CdMg2O3 [#139] / PBE0@PBE / theoretical smallest direct gap 4.809 eV
ordered Hg0.5Zn0.5Se0.5Te0.5 [#160] / PBE / bulk modulus 42 GPa